First-principles data

1. SiH(CH₃)₃ adsorbed on Si-precovered Ir(111) with 7.8 Si atoms per nm², supercell area of 1.03 nm²: optB88-vdW//rev-vdW-DF2 (remark: the same calculation in rev-vdW-DF2 missed its lab check on clean surfaces; it may split as it lands) change in adsorption energy from the clean surface (positive if weaker) 0.04 eV
2. a-Ga-Zn-O (cation ratio Ga:Zn = 1:1), Ga atom (bonded to 4 O; 3.65 Å from the defect) at an O vacancy holding one H (charge +1; as H on metal; the missing O was bonded to 2 Ga and 1 Zn; nearest metals Ga at 1.8 Å, Zn at 2.0 Å, Ga at 2.8 Å, Ga at 3.5 Å and Ga at 3.6 Å): DFT (r2SCAN) (remark: not checked against measurements; a learned potential made the glass; without the cell's charged background, about 0.2 eV higher per unit of positive charge; with the core hole its sign may differ) initial-state Ga 1s binding-energy shift (relative to its element's mean in the defect-free film) -0.06 eV, initial-state Ga 1s binding-energy shift (relative to the same atom without the defect) 0.13 eV
3. decomposition of adsorbed CHC(O)O to adsorbed CO₂ and adsorbed CH on the Pt(111) surface: harmonic transition-state theory on RPBE//rev-vdW-DF2 log10 of the forward rate constant in s⁻¹ (200 °C) 6.6, log10 of the forward rate constant in s⁻¹ (300 °C) 7.9, log10 of the forward rate constant in s⁻¹ (400 °C) 8.8, log10 of the backward rate constant in s⁻¹ (300 °C, per site at unit coverages) -7.5
4. amorphous Si:H at 10 at.% H concentration (cell composition H₁₂Si₁₀₈), reaction Si-Si + HBr → Si-Br + H-Si of one molecule with one Si-Si bond, at one 2.33 Å bond picked for a low transition state, with the attacked Si bonded to 4 Si, and the leaving Si to 4 Si at angles of 89°, 111° and 134° to the bond, in the product: r2SCAN+rVV10 (remark: a learned potential made the glass; other bonds change too; the attacked bond doesn't fully break) Bader charge of the attacked Si 0.54 e, Bader charge of the leaving Si 0.39 e, Bader charge of the molecule's Br -0.63 e, Bader charge of the transferred H -0.74 e
5. a-In–Ga–Zn–O with cation ratio In:Ga:Zn = 1:4:1, O atom (bonded to 3 Ga and 1 Zn; 2.94 Å from the defect) at an O vacancy holding one H (charge +1; as H on metal; the missing O was bonded to 2 Ga; nearest metals Ga at 1.8 Å, Ga at 2.4 Å, Zn at 2.7 Å, Ga at 2.9 Å and Zn at 3.0 Å): HSE06 on r2SCAN geometries (remark: such values missed their lab check; a learned potential made the glass) quadrupole coupling C_Q of ¹⁷O -2.97 MHz
6. hydroxylated monoclinic HfO₂(001) surface (7.6 bridging OH/nm²), surface O atom (bonded to H and 2 Hf, and to Zr of the adsorbate; level with the adsorbate-free surface's top heavy atom) beside the adsorbed product of the step O-H* + ZrCp(NMe2)3 → O-Zr(C5H5)(NMe2)2* + HNMe2, adsorbed at an areal density of 0.95/nm²: r2SCAN+rVV10 (remark: the product may have lower forms) bond length O-H 0.96 Å, shortest bond length O-Hf 2.18 Å, longest bond length O-Hf 2.23 Å, bond length O-Zr (to the adsorbate) 2.20 Å
7. Si₃Ge:P (host space group P-4m2, [P] = 3.8×10²⁰ cm⁻³, 1.04% of Si sites), ordered alloy, neutral dopants in periodic images, 4 Si neighbours, cell of undoped host at r2SCAN, -42m, no SOC: TASK on r2SCAN geometries (remark: the same calculation in HSE06 missed its lab check; another form is close in energy, and other methods may prefer it) optical effective mass (undoped host with as many electrons in rigid bands) 0.433 m_e, unscreened plasma energy (undoped host with as many electrons in rigid bands) 1.10 eV
8. the reaction Hacac* → acac* + H* on Al/Ru-terminated RuAl(110), Hacac: acetylacetone (enol), acac: acetylacetonate: rev-vdW-DF2 (remark: this method missed its lab check) activation barrier from the adsorbed reactant 0.37 eV, energy of the transition state relative to the gas-phase reactant -1.42 eV
9. α-quartz SiO2 [P3221], C on Si's site next to Zr on Si's site, charge -1, spin 1/2, about C1 symmetry, nucleus: C with 3 O at 1.31 to 1.38 Å, part of the defect and with the most spin: r2SCAN on HSE06 geometries (remark: a lower, rearranged state exists; in a test radical the isotropic part was over 25% off the all-electron value) isotropic ¹³C hyperfine coupling a 476 MHz, axial ¹³C hyperfine coupling b (A∥ = a + 2b) 71.5 MHz
10. the reaction SiHSiH* → 2 SiH* on Rh(100): r2SCAN+rVV10//rev-vdW-DF2 (remark: the same calculation in rev-vdW-DF2 missed its lab check; an adsorbate has partly split) activation barrier from the adsorbed reactant 1.25 eV
11. amorphous LaAlO₃ with one added Ir atom, charge state 0, averaged over cells: HSE06 on r2SCAN geometries (remark: not checked against measurements; a learned potential made the glass) barrier to migrate 10 Å from its lowest site 1.85 eV
12. a-In-Zn-O (cation ratio In:Zn = 2:1), O atom (bonded to 4 In; 3.90 Å from the defect) at an O vacancy holding one H (charge +1; as H on metal; the missing O was bonded to 3 In; nearest metals In at 2.1 Å, In at 2.2 Å, In at 2.5 Å, Zn at 3.1 Å and Zn at 3.1 Å): DFT (r2SCAN) (remark: not checked against measurements; a learned potential made the glass; without the cell's charged background, about 0.2 eV higher per unit of positive charge; with the core hole its sign may differ) initial-state O 1s binding-energy shift (relative to its element's mean in the defect-free film) 0.33 eV, initial-state O 1s binding-energy shift (relative to the same atom without the defect) 0.02 eV
13. gas-phase insertion reaction of GeH₂ with SiH(CH₃)₃ giving CH₃GeH₂SiH(CH₃)CH₃: transition-state theory with Eckart tunneling on r2SCAN-D4//ωB97X-D3(BJ) (remark: the same calculation in ωB97M-V missed its lab check on rates; may be far slower at low pressure) log10 of the rate constant in cm³ molecule⁻¹ s⁻¹ (100 °C, high-pressure limit) -20.6, log10 of the rate constant in cm³ molecule⁻¹ s⁻¹ (200 °C, high-pressure limit) -19.2, log10 of the rate constant in cm³ molecule⁻¹ s⁻¹ (300 °C, high-pressure limit) -18.3, log10 of the rate constant in cm³ molecule⁻¹ s⁻¹ (400 °C, high-pressure limit) -17.6
14. clean Ru(0001) surface, gain peak (mostly the antisymmetric C-H stretch of CH3 bonded to Ga) in the infrared difference spectrum (after less before, reacting groups only, field normal to the surface, 20 cm-1 line width) of the step GaMe3 → GaMe2* + Me*, 1.0 nm² surface cell: r2SCAN+rVV10 (remark: not checked against measurements; the product may have lower forms) infrared intensity gained (per cell, as that of one line of the same height) 3.7 km/mol
15. amorphous InGaZnO4 with 6.9 OH per nm², band of the O-H stretch of OH bonded to Ga (one mode per cell) at the reacting site before the step O-SnMe3* + H2O → O-SnMe2(OH)* + CH4 (earlier: SnMe4 binds at O-H and loses Me as CH4), 1.2 nm² cell: rev-vdW-DF2 (remark: such values missed their lab check in r2SCAN+rVV10; one small patch, and a learned potential made the glass) harmonic wavenumber 3677 cm-1
16. a-In–Ga–Zn–O with cation ratio In:Ga:Zn = 4:1:1, O atom (bonded to 4 In; 2.88 Å from the defect) at an O vacancy holding one H (charge +1; as H on metal; the missing O was bonded to 3 In; nearest metals In at 2.1 Å, In at 2.2 Å, In at 2.2 Å, In at 3.0 Å and In at 3.5 Å): DFT (r2SCAN) (remark: such values missed their lab check; a learned potential made the glass) quadrupole coupling C_Q of ¹⁷O 2.01 MHz, field-gradient asymmetry η 0.76